## amorphous indium gallium zinc oxide with an atomic ratio of In:Ga:Zn = 1:2:1, O atom (bonded to 1 Ga and 2 Zn; 2.77 Å from the defect) at an O vacancy (charge 0; the missing O was bonded to 1 In, 1 Ga and 1 Zn; nearest metals Ga at 1.7 Å, Zn at 1.7 Å, In at 2.9 Å, Ga at 3.1 Å and Ga at 3.2 Å)
HSE06 on r2SCAN geometries results
remark: such values missed their lab check; a learned potential made the glass; includes a lasting rearrangement of the glass
¹⁷O NMR quadrupolar coupling parameter C_Q: 4.71 MHz

## amorphous indium gallium zinc oxide with an atomic ratio of In:Ga:Zn = 2:3:1, O atom (bonded to 2 Ga and 2 Zn at 1.84 to 2.34 Å), pristine, quenched model 3
HSE06 on r2SCAN geometries results
remark: such values missed their lab check; a learned potential made the glass
¹⁷O NMR quadrupolar coupling parameter C_Q: -3.44 MHz

## amorphous In-Ga-Zn oxide (In:Ga:Zn = 3:1:1), O atom (bonded to 3 In and 1 Zn; 2.55 Å from the defect) at an O vacancy holding one H (charge +1; as H on metal; the missing O was bonded to 2 In and 2 Zn; nearest metals Zn at 1.9 Å, Zn at 1.9 Å, In at 2.1 Å, In at 2.5 Å and Zn at 3.7 Å)
HSE06 on r2SCAN geometries results
remark: such values missed their lab check; a learned potential made the glass
¹⁷O NMR quadrupolar coupling parameter C_Q: 2.00 MHz

## indium zinc oxide (amorphous, 1 In per 2 Zn), O atom (bonded to 2 In and 2 Zn; 2.82 Å from the defect) at interstitial H (charge -1; as H on metal; nearest metals In at 1.8 Å, Zn at 1.9 Å, Zn at 2.1 Å, In at 2.9 Å and In at 2.9 Å)
DFT-r2SCAN results
remark: such values missed their lab check; a learned potential made the glass; usually not the lowest form at this charge
¹⁷O NMR quadrupolar coupling parameter C_Q: 2.38 MHz
electric-field-gradient (EFG) asymmetry η: 0.88